Computed values

Formula & Case & Theory & Remark & Result \\
\hline
single adsorbed Al atom on Al(111) surface-alloyed with Mg to 25% of the top layer & - & transition-state theory on PBEsol with r2SCAN+rVV10's prefactor & not checked against measurements; the added element's arrangement is assumed & hopping rate per path in the easiest direction at 25 °C 130 s⁻¹; hopping rate per path in the easiest direction at 100 °C 20000 s⁻¹; hopping rate per path in the easiest direction at 250 °C 6.3e+06 s⁻¹; hopping rate per path in the easiest direction at 400 °C 1.5e+08 s⁻¹ \\
HF-induced Si–C bond scission in Si(OH)$_3$–CH$_3$ (low-k OSG cluster model) in water & associative pathway, 4 additional explicit waters, etchant concentration 1 mol/L & LC-ωPBE-D3(BJ)/SMD//B3LYP-D4 & this method missed its lab check; the change with temperature is unreliable & log10 of the Eyring rate constant per bond (s⁻¹) at 80 °C and 1 M etchant -14.2 \\